First-principles data

r2SCAN+rVV10 gives a Cl atom (in Cl3Zr; bonded to Zr, and to La of the surface; accepting 2 H bonds from O; one of 2 alike) of the adsorbed product of the step O-H* + ZrCl4 → O-ZrCl3* + HCl on hydroxylated hexagonal La$_{2}$O$_{3}$(0001) (10.0 OH/nm²) (surface coverage 0.83 nm⁻²) (remark: one of several forms of this termination; the surface is metastable, as it has a lower form; the product may have lower forms) a d(Cl–Zr) of 2.52 Å, a length of the Cl-La bond to the substrate of 3.46 Å, a minimum H···A hydrogen-bond distance with this atom as acceptor A and O as donor of 2.47 Å and a vertical offset Δz from the highest non-H atom of the pre-adsorption surface of 1.6 Å.